| Formula | Symmetry | Method | Bulk modulus B0 [GPa] |
|---|---|---|---|
| ZnCaRb2F6 | P4/mmm | PET-MAD-S 1.6+D3(BJ) (machine-learned potential) | 65 |